First-principles data

r2SCAN+rVV10 predicts that the ligand transfer O* + POCl3 → O-POCl2* + Cl*, which hands Cl to a top Mg atom (originally bonded to 5 O) on (100)-oriented MgO with a clean surface (cell area 1.41 nm²) has a vibrational zero-point correction to ΔE‡, relative to the first structure on the path of -0.02 eV, a zero-point energy correction to the transition-state energy, relative to the separated reactants of 0.00 eV and a ZPE correction to the reaction energy (separated reactants → product) of 0.04 eV.
r2SCAN+rVV10 predicts that the reaction H* + H* → H2(g) (recombinative desorption) at two top atoms that face each other across a trough (Al-H and N-H) on AlN (10-10) surface, otherwise clean (surface supercell of 1.23 nm²) has a zero-point energy correction to the activation energy of -0.07 eV and a ZPE correction to the reaction energy, with separated products as the final state of -0.20 eV.
r2SCAN+rVV10 gives the ligand transfer F* + B(CH3)3 → CH3* + BF(CH3)2, which hands CH3 to the added Zr atom (originally bonded to 6 F) on β-ZrF₄(100) with one extra ZrF₄ unit (cell area 1.54 nm²) a zero-point vibrational energy correction to the barrier from the adsorbed state of 0.01 eV, a zero-point energy correction to the transition-state energy, relative to the separated reactants of 0.07 eV, a zero-point energy correction to the pre-reaction adsorption energy of 0.05 eV and a ΔE_ZPE for the reaction, from isolated reactants to isolated products of -0.03 eV.
r2SCAN+rVV10 predicts that the etch step ClF(g) → Cl (on the site's own Si) + F (on the site's own Si), with the surface's Si-Si (the named bond) and Si-F parted, and Si-F formed (the first reaction of ClF near the Si-Si back bond of (*Si)3SiF) on Si(111) with every top Si atom bearing a single F (cell area 1.15 nm²) has a zero-point vibrational energy correction to the barrier from the adsorbed state of -0.05 eV, a zero-point energy correction to the transition-state energy, relative to the separated reactants of -0.02 eV, a zero-point energy correction to the pre-reaction adsorption energy of 0.03 eV and a ZPE correction to the reaction energy (separated reactants → product) of 0.06 eV.
r2SCAN+rVV10 gives the ligand transfer O* + TiF4 → O-TiF3* + F*, which hands F to a top Al atom (originally bonded to 3 O) on bare α-Al2O3(0001) (1.37 nm² cell) a zero-point vibrational energy correction to the barrier from the adsorbed state of -0.02 eV, a zero-point energy correction to the transition-state energy, relative to the separated reactants of 0.04 eV, a zero-point energy correction to the pre-reaction adsorption energy of 0.06 eV and a ZPE correction to the reaction energy (separated reactants → product) of 0.04 eV.
r2SCAN+rVV10 predicts that the ligand transfer F* + B(CH3)3 → CH3* + BF(CH3)2, which hands CH3 to a top Zr atom (originally bonded to 5 F and 3 O) on fluorinated m-ZrO₂(-111) with 18.0 F/nm² (cell area 1.33 nm²) (remark: the starting site has a lower form; the surface is metastable, as it has a lower form) has a zero-point vibrational energy correction to the barrier from the adsorbed state of 0.04 eV, a zero-point energy correction to the transition-state energy, relative to the separated reactants of 0.07 eV, a zero-point energy correction to the pre-reaction adsorption energy of 0.04 eV and a ΔE_ZPE for the reaction, from isolated reactants to isolated products of -0.01 eV.
r2SCAN+rVV10 predicts that the etch step (*N)2(*NH)SiF + HF(g) + H2O(g) → (*N)2SiF2···*NH2 + H2O(g) (HF adding across the Si-N back bond (to *NH), with H2O as the proton's relay) on β-Si3N4(0001) with 6.0 NH2 and 6.0 NH per nm² (1.50 nm² cell) has a zero-point vibrational energy correction to the barrier from the adsorbed state of -0.11 eV, a zero-point energy correction to the transition-state energy, relative to the separated reactants of 0.06 eV, a ZPE correction to ΔE_coads of both molecules before reaction of 0.16 eV and a ΔE_ZPE for the reaction, from isolated reactants to isolated products of 0.14 eV.
r2SCAN+rVV10 gives the etch step (*O)3SiF + HF(g) + NH3(g) → (*O)2SiF2 + *OH + NH3(g) (HF breaking the Si-O back bond, with NH3 as the proton's relay) on α-cristobalite SiO2(101) with 4.9 single silanols per nm² (1.63 nm² cell) a zero-point vibrational energy correction to the barrier from the adsorbed state of -0.03 eV, a zero-point energy correction to the transition-state energy, relative to the separated reactants of 0.17 eV and a ΔE_ZPE for the reaction, from isolated reactants to isolated products of 0.10 eV.
r2SCAN+rVV10 predicts that the reaction PH2* + H* → PH* + H2(g) (elimination from an adsorbed fragment; the group's H leaves with the other site's H) at two bonded surface atoms (Ga-PH2 and Sb-H) on otherwise clean GaSb(110) (1.58 nm² cell) has a zero-point energy correction to the activation energy of -0.06 eV and a ZPE correction to the reaction energy, with separated products as the final state of -0.11 eV.